DFT results

amorphous SiO2 with 4.1 OH per nm², reaction [C4H10O3P]* + Mo(PhEt)2 → [C4H10O3P]Mo(PhEt)* + PhEt (Mo(PhEt)2 = bis(ethylbenzene)molybdenum) at a full inhibitor layer of butylphosphonic acid (bound by BuPO3H2 + OH* → PC4H10O3* + H2O; 3.4 per nm²), less one molecule per cell,, 1.45 nm² cell, gas at 10 Pa | transition-state theory on r2SCAN+rVV10 (remark: not checked against measurements; no saddle was found; one patch of a glass that a learned potential made; the products lie above the transition state; the slab has a lower form; with estimated vibrations) | log10 of the net rate per site in s⁻¹, ignoring competing reactions (150 °C): -28.4 | log10 of the net rate per site in s⁻¹, ignoring competing reactions (250 °C): -22.7 | log10 of the net rate per site in s⁻¹, ignoring competing reactions (350 °C): -18.8